crystal & system & theory & remark & result \\
\hline
ZrN (100) (Fm-3m) grown on ZnSe$_2$ (100) (Pa-3) & - & r²SCAN+rVV10 & - & shortest interfacial contact distance 2.51 angstrom; interfacial dipole -3.19 eV \\
Li$_3$As (10-11) (P6$_3$/mmc) grown on AlInAs$_2$ (100) (P-4m2) [zincblende (110)] & - & r²SCAN+rVV10 & - & work of separation 0.93 J/m2; shortest interfacial contact distance 2.44 angstrom; interfacial dipole -2.21 eV \\
V$_2$AlC (0001) (P6$_3$/mmc) grown on ZnGa$_2$O$_4$ (111) (Fd-3m) & - & r²SCAN+rVV10 & this method failed a lab check: work of separation & work of separation 3.43 J/m2 \\
Ru (0001) deposited on baddeleyite-type ZrO$_2$ (001) & - & r²SCAN+rVV10 with HSE06 band edges & - & barrier height Φ$_{Bn}$ 1.55 eV \\
P6/mmm MgB2(10-11) on F-43m SiC(110) & - & r²SCAN+rVV10 with HSE06 band edges & this method failed a lab check: a barrier's change between two metals on one substrate & barrier height Φ$_{Bn}$ -0.05 eV; barrier height Φ$_{Bp}$ 2.28 eV \\
PdV/amorphous ZrO$_2$ interface & - & DFT (r2SCAN) & a learned potential made the glass; this method failed a lab check: effective work function on HfO₂ & effective metal work function 4.240 eV \\
In$_{0.1875}$Al$_{0.8125}$As$_{0.1875}$Sb$_{0.8125}$/InAs heterojunction, strained to InAs (001) & - & HSE06 + spin-orbit coupling & - & CBO (second layer − the first layer) -1.364 eV; VBO (first layer − the second layer) 0.239 eV; calculated E$_g$(first layer) 1.424 eV; calculated E$_g$(second layer) 0.300 eV \\
AlFe on amorphous Al2O3 & - & r²SCAN with HSE06 band edges & a learned potential made the glass; doubtful & barrier height Φ$_{Bp}$ 4.73 eV \\
Zr$_5$Si$_3$–AlN (0001) interface & - & r²SCAN with HSE06 band edges & this method failed its lab check & barrier height Φ$_{Bn}$ 2.05 eV; barrier height Φ$_{Bp}$ 3.56 eV \\
P3121 Se(10-10) on R-3m RbHoS2(10-11) & - & r²SCAN+rVV10 with HSE06 band edges & 4f levels left out & VBO (film − the substrate) 0.24 eV; CBO (film − the substrate) -1.35 eV \\
amorphous Zr$_{0.7}$Ti$_{0.3}$O$_2$/GaP stack & - & dielectric-dependent PBE0 & a learned potential made the glass; this method failed its lab check & calculated electronic band gap of the insulating layer 4.976 eV \\
PbTl/amorphous Al$_2$O$_3$ interface & - & r²SCAN with HSE06 band edges & a learned potential made the glass; doubtful & barrier height Φ$_{Bp}$ 4.481 eV \\
TiZn3 on 3C-SiC(110) & - & r²SCAN with HSE06 band edges & this method failed its lab check & barrier height Φ$_{Bn}$ 0.58 eV; barrier height Φ$_{Bp}$ 1.64 eV \\
Rh(111) on Ga2O3(010) (β-gallia structure) & - & r²SCAN+rVV10 with HSE06 band edges & - & barrier height Φ$_{Bn}$ 1.40 eV \\
CuCl (110) (F-43m)/ZnGeP$_2$ (110) (I-42d) interface & - & hybrid DFT (HSE06) & this method missed its lab check & VBO (film − the substrate) -0.07 eV; CBO (film − the substrate) 0.42 eV \\
Y$_5$Sn$_3$–6H-SiC (0001) interface & - & r²SCAN with HSE06 band edges & this method failed its lab check & barrier height Φ$_{Bn}$ 1.63 eV; barrier height Φ$_{Bp}$ 1.28 eV \\
NdCd (110) (Pm-3m) grown on LaZn (110) (Pm-3m) & - & r²SCAN+rVV10 & - & work of separation 2.05 J/m2; shortest interfacial contact distance 3.19 angstrom; contact potential across the interface 0.49 eV \\
P-4m2 AlInAs2(112) [zincblende (110)] on F-43m CdSe(110), fit 2 & - & r²SCAN+rVV10 & - & work of separation 1.26 J/m2; shortest interfacial contact distance 2.45 angstrom; interfacial dipole -0.07 eV \\
TaN (100) (Fm-3m) grown on CuAlTe$_2$ (001) (I-42d) & - & r²SCAN+rVV10 & - & shortest interfacial contact distance 2.85 angstrom; interfacial dipole -2.15 eV \\
ZnSiAs$_2$ (110) (I-42d)/ZnGeP$_2$ (110) (I-42d) interface & - & r²SCAN+rVV10 & not checked against measurements & VBO (film − the substrate) 0.19 eV; CBO (film − the substrate) 0.12 eV \\
Sn substituting for Ge or Si at the Ge/Si(001) heterointerface & 1.69×10¹⁴ cm⁻² & DFT (r2SCAN) & - & ΔE vs. main interface site (Ge site, Ge interior) 0.01 eV \\
HfO$_2$ (10-1) (P2$_1$/c) grown on NiAl (110) (Pm-3m) & - & r²SCAN+rVV10 & an idealized interface; this method failed its lab check & clamped-ion interfacial 1/C 0.6 m²/F; frozen-ion interfacial contribution to the equivalent oxide thickness 0.2 angstrom \\
CdS (11-20) (P6$_3$mc) grown on SnTe (100) (Fm-3m) & - & r²SCAN+rVV10 & - & work of separation 0.34 J/m2; shortest interfacial contact distance 2.70 angstrom; interfacial dipole 0.23 eV \\
V$_3$B$_4$ (001) (Immm) grown on VFeSb (110) (F-43m) & - & r²SCAN+rVV10 & - & shortest interfacial contact distance 2.24 angstrom; interfacial dipole 0.02 eV \\